{"formula": "melilite-type CdBa2Ge2O7", "case": "cell parameters taken from Ba2CuGe2O7", "xc": "HSE06", "computed band-gap energy [eV]": 4.81}
{"formula": "B3N2P", "sg": "Fmm2", "case": "at 2 GPa", "xc": "r2SCAN", "computed band-gap energy [eV]": 0.22}
{"formula": "CoCa3O", "sg": "Pm-3m", "case": "↑↑↓ spin order", "xc": "HISS", "computed band-gap energy [eV]": 0.00}
{"formula": "Nb3Fe2Cu", "sg": "P4/mmm", "case": "on the lattice of Hf3Fe2Cu", "xc": "LDA", "computed band-gap energy [eV]": 0.00}
{"formula": "MoMg3N4", "sg": "Pmn21", "case": "biaxial ε_∥ = +0.75%, (010) plane", "xc": "DSH", "computed band-gap energy [eV]": 5.05}
{"formula": "CrCoY2O6", "sg": "R-3", "xc": "vdW-DF-C09", "computed band-gap energy [eV]": 0.47}
{"formula": "RuCa3S6", "sg": "R-3c", "case": "cell parameters taken from Sr3RuS6", "xc": "AM05", "computed band-gap energy [eV]": 0.00}
{"formula": "C6H4ClNO", "sg": "P21", "case": "biaxial ε_∥ = -2%, (100) plane", "xc": "PBEsol+D3(BJ)", "computed band-gap energy [eV]": 0.55}